Simulation summary

Crystal & Case & Theory & Remark & Result \\
\hline
Si(111):H (one H per top Si atom) plus 1.7 nm⁻² of extra H & recoil ejection of H from the surface, kick along the outward normal to the H atom, which has 1 H-Si bond to the surface and is outermost, 1.15 nm² cell at 0 K & r2SCAN molecular dynamics & this method missed its lab check on differences between elements' cohesive energies; from the kinematics of one elastic head-on hit from behind, so not a sputtering threshold & minimum He ion energy to give the threshold recoil 5.44 eV; minimum Ne ion energy to give the threshold recoil 19.3 eV; minimum Ar ion energy to give the threshold recoil 36.4 eV; minimum Kr ion energy to give the threshold recoil 74.4 eV; minimum Xe ion energy to give the threshold recoil 116 eV; minimum electron energy to give the threshold recoil 1.61 keV \\
fivefold site of ScF$_3$(100) & ligand transfer F* + SiHCl(CH3)2 → Cl* + SiHF(CH3)2, which hands Cl to a top Sc atom (originally bonded to 5 F), 1.62 nm² cell & HSE06-D3(BJ)//r2SCAN+rVV10 & r2SCAN+rVV10 missed its lab check on barriers; a lower path may exist; a more strongly bound state lies off this path & overall barrier (largest rise from any state to a later one, desorption included) 0.77 eV \\